Crystal, Space group, Case, Method, Remark, Result, experiment
fergusonite LuNbO4, "C2/c, no. 15", "Nb-site Ag (Ag_Nb), substitution level 1/4", PBEsol, -, energy of substitution 12.2 eV, -
Au4 Ca5 Pd1, -, "(110) slab, approximately 8 Å thick, with Ag on the outermost Au sites", HSE06, -, workfunction 3.0 eV, -
ScTiO, P4/nmm, "(110) surface, 8.9 Å film", LDA, -, electronic density of states near the Fermi level (within about 0.2 eV) 0.893 states/eV per atom, -
ordered Mg0.5Cd0.5Se, "Cm, no. 8", -, HSE06, -, computed largest Eg near the Fermi energy 2.457 eV; computed energy gap between occupied and unoccupied states 2.457 eV, -
Ga3N2P, Cm, "O substituting for N (site 3 of 4), 1 in 12", HSE06, -, computed largest Eg near the Fermi energy 0.612 eV; computed energy gap between occupied and unoccupied states 0.000 eV, -
U2O2Cl5, Cmmm, -, PBEsol, -, heat of formation -2.2 eV/atom, "U2O2Cl5 (phase not stated): formation enthalpy = -2197.4 kJ/mol, or -2.5305 eV/atom (single crystal, 298 K)"
orthorhombic CuGeO3, "Pmma, no. 51", "Ge-site Cd (Cd_Ge), substitution level 1/6", r2SCAN+rVV10, not the ground state, lattice constant a 8.104 angstrom; unit cell dimension b 2.965 angstrom; cell parameter along the c axis 4.818 angstrom; average distance from the impurity site to the 4 nearest atoms 2.124 angstrom; per-atom volume change ΔV/V0 -0.627 %, -
Ti4FeNi, Cmmm, "(010) surface, 14.3 Å film", EAM (force field), -, surface energy 1.6 J/m², -